DFT results

[r²SCAN on HSE06 geometries] bixbyite indium oxide, pair made of O-site N and O-site N, charge +2, spin 1, about C2 symmetry, nucleus: In with 4 O at 2.10 to 2.14 Å and 2 N at 2.25 Å, 2.25 Å from the atom with the most spin (remark: the isotropic part lacks core polarization): Fermi contact hyperfine parameter a of ¹¹⁵In = -133 MHz, b(¹¹⁵In) (A∥ = a + 2b) = 10.2 MHz